HfZr₂NiPt₂Al₃ (Amm2, No. 38) | r²SCAN | volume: 17.0 Å³/atom
Yb₅Ni₄Sn₁₀ (P4/mbm, No. 127) | r²SCAN | volume: 22.3 Å³/atom
Sc₃In₃TiS₈ (R3̄m, No. 166) | r²SCAN | volume: 23.1 Å³/atom
Mg3Rh2Zn4 (C2/m) | r²SCAN | volume: 14.9 Å³/atom